Calculated properties

[ωB97M-V/SMD//B3LYP-D4] NH3-facilitated water attack on cluster-modeled SiGe (GeH2(SiH3)-SiH3) with Ge-Si bond rupture in an aqueous medium, direct reaction in 1 M etchant without forming an adduct, 3 extra explicit solvent waters (remark: this method missed its lab check; the change with temperature is unreliable; ωB97M-V's barriers for Ge and SiGe are far above those from measured etch rates): Gibbs energy barrier at 80 °C (largest rise from the reactants or any minimum reached first) = 164.3 kJ/mol, log10 of the Eyring rate per bond in s⁻¹ (80 °C, 1 mol/L of etchant) = -11.4
[ωB97M-V/SMD//B3LYP-D4] aqueous reaction in which water splits the Si-O bond of the Sn-silicate cluster Si(OH)3-OSn(OH)3, extra explicit H2O: 3, medium: pure water, mechanism: associative (remark: this method missed its lab check; the change with temperature is unreliable; the metal has fewer neighbors than in many solids, so may react far more easily than its film; the metal may hold too few waters; forms with a further bridge, which can be much lower, were left out): Gibbs energy barrier at 80 °C (largest rise from the reactants or any minimum reached first) = 66.1 kJ/mol, log10 of the Eyring rate per bond in s⁻¹ (80 °C, in pure water) = 3.1, Gibbs energy barrier at 160 °C (largest rise from the reactants or any minimum reached first) = 67.9 kJ/mol, log10 of the Eyring rate per bond in s⁻¹ (160 °C, in pure water) = 4.8
[ωB97M-V/SMD//B3LYP-D4] aqueous-phase Si–H scission by HF2⁻ in the Si(SiH3)2(OH)-H cluster model of Si, extra explicit waters: 3, etchant: 1 M, mechanism: associative (remark: this method missed its lab check; the change with temperature is unreliable): Gibbs energy barrier at 80 °C (largest rise from the reactants or any minimum reached first) = 61.4 kJ/mol, log10 of the Eyring rate per bond in s⁻¹ (80 °C, 1 mol/L of etchant) = 3.8
[ωB97M-V/SMD//B3LYP-D4] aqueous cleavage of the Si-F bond of Si(OSiH3)3-F (a cluster model of fluorinated SiO2) by water (helped by F⁻), extra explicit waters: 3, etchant: 1 M, mechanism: associative (remark: this method missed its lab check; the change with temperature is unreliable): Gibbs energy barrier at 80 °C (largest rise from the reactants or any minimum reached first, even off the path) = 64.8 kJ/mol, log10 of the Eyring rate per bond in s⁻¹ (80 °C, 1 mol/L of etchant) = 3.3